Simulation summary

Q: What does DFT-PBE give for a (1 0 0) slab of ordered Hf<sub>0.5</sub>Zr<sub>0.5</sub>O<sub>2</sub> (P2<sub>1</sub>) (film thickness 10.2 Å)?
A: The VBM depth below vacuum is 7.24 eV.

Q: What does DFT-PBE give for the (11-20) surface of HgZnS2 (P3m1) (7.9 Å film)?
A: The VBM depth below vacuum is 5.92 eV.

Q: What does DFT-PBE give for a (0 0 1) slab of rock salt ClCs (film thickness 3.4 Å)?
A: The VBM depth below vacuum is 5.65 eV.
Measurements on ClCs (Pm-3m) find an ionisation energy of 7.71 eV (photoelectric threshold).

Task: estimate the HSE06@PBE result for a sheet of Hf3Zr2S10 (C2/m) (1 layer).
Answer: VBM depth below vacuum 6.95 eV